Simulation summary

r²SCAN run on rhombohedral Cd1 Mg1 S5 Zn3 (#160), (0001)-plane biaxial strain: -1% finished: lattice parameter a = 3.865 Å, lattice parameter c = 48.66 Å, mass density = 3.902 g/cc, avg. NN distance rNN = 2.365 Å, distance from zinc to the closest atom in its first coordination shell = 2.327 Å, longest center-to-vertex distance in the Zn coordination polyhedron = 2.358 Å
r²SCAN run on rhombohedral C5 Mo2 Si2 Ti1 (#160), (0001)-plane biaxial strain: -1% finished: lattice parameter a = 3.137 Å, lattice parameter c = 40.97 Å, mass density = 5.079 g/cc, avg. NN distance rNN = 1.933 Å, distance from titanium to the closest atom in its first coordination shell = 1.968 Å, longest center-to-vertex distance in the Ti coordination polyhedron = 2.117 Å
HSE06 run on cubic As1 Rh1 S1 (#198) finished: lattice parameter a = 5.773 Å, mass density = 7.247 g/cc, avg. NN distance rNN = 2.321 Å, average distance from S to its 4 nearest neighbors = 2.370 Å [lab value: As1 Rh1 S1 (pyrite type, Pa-3): density 7.22 g/cm³ (298 K, X-ray density)]
r²SCAN run on HP-bismuth trioxide, (0001)-plane biaxial strain: +0.8% finished: lattice parameter a = 7.866 Å, lattice parameter c = 6.079 Å, mass density = 9.502 g/cc, avg. NN distance rNN = 2.120 Å, distance from oxygen to the closest atom in its first coordination shell = 2.115 Å, longest center-to-vertex distance in the O coordination polyhedron = 2.407 Å [lab value: unstrained Bi2O3 (α, P21/c): density 9.2 g/cm³ (directly measured density)]
r²SCAN run on orthorhombic Bi3 O4 Se2 Y1 (#38), (001)-plane biaxial strain: -1% finished: lattice parameter a = 5.420 Å, length of lattice vector b = 5.420 Å, lattice parameter c = 12.33 Å, mass density = 8.601 g/cc, avg. NN distance rNN = 2.453 Å, distance from selenium to the closest atom in its first coordination shell = 3.166 Å
r2SCAN+D3(BJ) run on trigonal Mo1 S3 Se1 W1 (#156) finished: lattice parameter a = 3.201 Å, lattice parameter c = 12.52 Å, mass density = 6.800 g/cc, avg. NN distance rNN = 2.425 Å, distance from tungsten to the closest atom in its first coordination shell = 2.405 Å, longest center-to-vertex distance in the W coordination polyhedron = 2.519 Å
r²SCAN run on tetragonal In4 N2 P1 Sb1 (#115) finished: lattice parameter a = 3.902 Å, lattice parameter c = 11.58 Å, mass density = 6.025 g/cc, avg. NN distance rNN = 2.341 Å
r²SCAN run on beta-CuPd finished: lattice parameter a = 2.983 Å, mass density = 10.63 g/cc, avg. NN distance rNN = 2.584 Å, average distance from Pd to its 8 nearest neighbors = 2.584 Å [lab value: a = 3.001 Å (skaergaardite, cubic)]
r2SCAN+D3(BJ) run on tetragonal aluminium thiophosphate (#82) finished: lattice parameter a = 5.488 Å, lattice parameter c = 8.722 Å, mass density = 2.354 g/cc, avg. NN distance rNN = 2.081 Å, shortest Al–X distance (X any atom) = 2.263 Å
HSE06 run on trigonal Al2 As6 B1 Ga3 (#156), (0001)-plane biaxial strain: +0.8% finished: lattice parameter a = 3.952 Å, lattice parameter c = 19.22 Å, mass density = 4.621 g/cc, avg. NN distance rNN = 2.367 Å, distance from arsenic to the closest atom in its first coordination shell = 2.061 Å, longest center-to-vertex distance in the As coordination polyhedron = 2.467 Å
r2SCAN+D3(BJ) run on rhombohedral Mo1 S4 Ti1 (#160), -1.6% uniaxial deformation along [1-100] finished: lattice parameter a = 3.210 Å, lattice parameter c = 36.29 Å, mass density = 4.141 g/cc, avg. NN distance rNN = 2.400 Å, distance from molybdenum to the closest atom in its first coordination shell = 2.402 Å, longest center-to-vertex distance in the Mo coordination polyhedron = 2.418 Å
r²SCAN run on Cr2InB2 (Cmmm), +4.5% uniaxial strain along [010] finished: lattice parameter a = 2.902 Å, length of lattice vector b = 13.01 Å, lattice parameter c = 2.907 Å, mass density = 7.277 g/cc, avg. NN distance rNN = 2.112 Å, distance from indium to the closest atom in its first coordination shell = 2.768 Å
r²SCAN run on NiCoO2 (R-3m) finished: lattice parameter a = 2.790 Å, lattice parameter c = 16.75 Å, mass density = 6.598 g/cc, avg. NN distance rNN = 1.829 Å, distance from oxygen to the closest atom in its first coordination shell = 1.810 Å, longest center-to-vertex distance in the O coordination polyhedron = 1.887 Å
r²SCAN run on orthorhombic In1 La1 Mg1 Sc1 (#44) finished: lattice parameter a = 5.317 Å, length of lattice vector b = 5.319 Å, lattice parameter c = 7.535 Å, mass density = 5.034 g/cc, avg. NN distance rNN = 3.258 Å, average distance from In to its 8 nearest neighbors = 3.259 Å
r²SCAN run on trigonal Ga1 In2 N6 Sc3 (#156) finished: lattice parameter a = 3.493 Å, lattice parameter c = 16.19 Å, mass density = 5.031 g/cc, avg. NN distance rNN = 2.073 Å
r²SCAN run on tetragonal As1 La1 Pt1 (#109), (110)-plane biaxial strain: +1.5% finished: lattice parameter a = 4.244 Å, lattice parameter c = 15.39 Å, mass density = 9.806 g/cc, avg. NN distance rNN = 2.732 Å, distance from lanthanum to the closest atom in its first coordination shell = 3.211 Å, longest center-to-vertex distance in the La coordination polyhedron = 3.350 Å